First-principles data

crystal; case; method; remark; result
CH2CC adsorbed on Ru/Si-terminated CsCl-type RuSi(110); -; rev-vdW-DF2; -; "net Bader charge on the adsorbate -1.10 e; work function change on adsorption (one adsorbate per 0.97 nm²) -0.17 eV; highest harmonic wavenumber of the adsorbate 3130 cm-1"
MoCl4 adsorbed on Mo(110) precovered with 5.3 H per nm²; 1.12 nm² cell; rev-vdW-DF2; it may split as it lands; "net Bader charge on the adsorbate -1.50 e; work function change on adsorption -0.13 eV; highest harmonic wavenumber of the adsorbate 295 cm-1"
MeOH adsorbed on Si(100)-(2×1), with one H on each dimer atom; molecular adsorption, coverage 0.85 nm⁻²; r2SCAN+rVV10; -; "net Bader charge on the adsorbate -0.02 e; vacuum level shift on adsorption -0.33 eV"
CH3CC on Co(0001); -; rev-vdW-DF2; -; "net Bader charge on the adsorbate -0.77 e; work function change on adsorption (one adsorbate per 0.85 nm²) -0.48 eV; highest harmonic wavenumber of the adsorbate 3010 cm-1"